Calculated properties

| formula | case | method | remark | lowest resonant phonon-scattering frequency, sharp or broad, from the scattering phase shifts [THz] |
|---|---|---|---|---|
| 3C-silicon carbide | Ni substitutional on C (Ni_C), uncharged | PBEsol (partly with r²SCAN force constants) + T-matrix | not checked against measurements; from a small supercell, whose images affect the defect strongly; the force constants are rough | 2.7 |